Computed values

| compound | space group | theory | result |
|---|---|---|---|
| Cs2KAl3F12 | R-3m | DFT (r2SCAN) | nearest-neighbour bond length d(Al–F) 1.75 Å; nearest-neighbour bond length d(K–F) 2.59 Å; nearest-neighbour bond length d(Cs–F) 2.98 Å |
| ZnInAl | P21/m | DFT (r2SCAN) | Zn 3d PDOS at E_F (states/eV/Zn atom) 0.010; In 5s PDOS at E_F (states/eV/In atom) 0.12; In 5p PDOS at E_F (states/eV/In atom) 0.33; Al 3p PDOS at E_F (states/eV/Al atom) 0.23 |
| Co3Ga | Immm | DFT (r2SCAN) | Co 3d PDOS at E_F (states/eV/Co atom) 0.66; Ga 4s PDOS at E_F (states/eV/Ga atom) 0.043; Ga 4p PDOS at E_F (states/eV/Ga atom) 0.21 |
| Ca2HfPt4Ga3 | P-4m2 | DFT (r2SCAN) | D(E_F) with spin-orbit interaction 0.49 per eV per atom |